Simulation summary

SnAuYS3 in Cmcm
functional: DFT (PBEsol)
conduction-band effective mass: 0.34 m_0

Be3Hg2Se3Te2 in Cm, uniaxial ε_[010] = +2%, ε_⊥ = 0
functional: DFT (PBEsol)
direction-averaged hole mass m_h (harmonic mean): 0.377 m_0
E(ε) − E(0): 2.579 meV atom⁻¹
σ_uniaxial (tensile > 0): 1.784 GPa

K2CdSiTe4 in I-42m
functional: DFT (PBEsol)
minimum optical phonon frequency ω_min at the Γ point (imaginary modes negative): 40.00 cm-1

HgLi2Br4 in Ama2
functional: DFT (PBEsol)
calculated energy band gap: 1.86 eV

TiTe3 in P4/mmm, (110) biaxial strain, ε = +1%
functional: DFT (PBEsol)
density of states within about 0.2 eV of the Fermi energy: 0.974 states/eV per atom
average v_F: 4.308 10⁵ m/s
spin polarisation of the electronic states near the Fermi level: 64.14 %
largest on-site spin moment: 1.504 μ_B
E(ε) − E(0): 2.407 meV atom⁻¹
average in-plane stress (tensile positive): 1.462 GPa

Ir2V in Cmcm
functional: SevenNet-0 (machine-learned potential)
isotropic shear modulus μ (Hill approximation): 59.49 GPa
isotropic Young's modulus in the Voigt–Reuss–Hill (VRH) scheme: 167.0 GPa
Poisson's ratio ν_H in the Hill approximation: 0.404
polycrystalline longitudinal sound velocity: 4.638 km s⁻¹
polycrystalline shear wave velocity: 1.864 km s⁻¹
Debye temperature (elastic): 260.3 K

Ti2Co5NiAl4 in I4/mmm, +1.5% uniaxial strain along [001]
functional: HISS
calculated energy band gap: 0.00 eV

CoCuGe in P-62m
functional: MS-PBEl
remark: doubtful: it includes the strain energy of another functional's geometry
enthalpy of formation: -0.07 eV per atom

GaSCl in Amm2, (001) biaxial strain, ε = +0.75%
functional: DFT-LDA
direction-averaged hole mass m_h (harmonic mean): 2.387 m_0

In3Te2S2 in C2/m, on the lattice of Y3Te2S2
functional: DFT (r2SCAN)
calculated energy band gap: 0.00 eV

Pd6CoAl2 in Fmmm
functional: hybrid DFT (HSE06)
remark: not the ground state
enthalpy of formation: -0.79 eV per atom

Al8V in I4/mmm
functional: DFT (PBEsol)
density of states within about 0.2 eV of the Fermi energy: 0.606 states/eV per atom
spin polarisation of the electronic states near the Fermi level: 4.64 %
largest on-site spin moment: 0.729 μ_B

Fe4CoSn2 in R-3m
functional: DFT (r2SCAN)
lattice constant a: 4.257 Å
unit-cell parameter c: 18.92 Å
calculated density: 8.718 g cm⁻³
mean NN distance: 2.494 Å
smallest first-neighbour distance of tin: 2.632 Å
distance from Sn to its farthest first-shell neighbor: 3.245 Å

Fe3LaO4 in Pm-3n
functional: TM
atomic volume: 11.8 Å^3/atom

BiInAu2Pd in P3m1
functional: DFT (r2SCAN)
atomic volume: 24.4 Å^3/atom

CaSrAs4O8 in Cm
functional: HSE06+D3(BJ)
E_onset (α = 10 μm⁻¹): 4.977 eV
power reflection coefficient at 589 nm: 10.37 %
real part of the complex refractive index at 589 nm: 1.950
optical extinction coefficient at a wavelength of 589 nm: 0.000
real part of the complex refractive index at 193 nm: 2.190
optical extinction coefficient at a wavelength of 193 nm: 0.415

Sn3InNb2 in Fdd2
functional: PET-MAD-S 1.6 (machine-learned potential)
minimum optical phonon frequency ω_min at the Γ point (imaginary modes negative): -40.37 cm-1

MnIr in P4/mmm, +1.5% (001) biaxial strain, out-of-plane dimension fixed
functional: PBEsol+DMFT
maximum long-time d-shell magnetic moment in the paramagnetic phase: 2.415 μ_B
instantaneous d-shell moment (maximum over sites): 2.955 μ_B

Li8TeSe3O16 in P2
functional: DFT (PBEsol)
enthalpy of formation: -1.46 eV per atom

Ga2In3As3Sb2 in I-4m2
functional: PET-MAD-S 1.6 (machine-learned potential)
atomic volume: 28.6 Å^3/atom

Pt5MnSb in P4/mmm
functional: DFT (r2SCAN)
net spin moment: 0.67 μB/atom

Fe2Co3Pt in P-3m1
functional: WC
remark: doubtful: it includes the strain energy of another functional's geometry
enthalpy of formation: -0.02 eV per atom

CdAgTlS2 in P2/c
functional: DFT (r2SCAN)
conduction-band effective mass: 0.42 m_0

GaBa2O3Br in P4/nmm, at a pressure of 3 GPa
functional: hybrid DFT (HSE06)
lattice constant a: 3.995 Å
unit-cell parameter c: 15.68 Å
calculated density: 6.268 g cm⁻³
mean NN distance: 2.326 Å
smallest first-neighbour distance of barium: 2.645 Å
distance from Ba to its farthest first-shell neighbor: 2.836 Å